Simulation summary

crystal	system	method	remark	Cl-Hf bond distance [Å]	height h above the top non-H atom of the adsorbate-free slab [Å]
OH-terminated amorphous SiO₂ (4.1 OH nm⁻²)	Cl atom (in Cl3Hf; bonded to Hf; one of 3 alike) of the adsorbed product of the step O-H* + HfCl4 → O-HfCl3* + HCl, θ = 0.69 nm⁻²	r²SCAN+rVV10	one small patch, and a learned potential made the glass; the surface is metastable, as it has a lower form; the product may have lower forms	2.30	2.8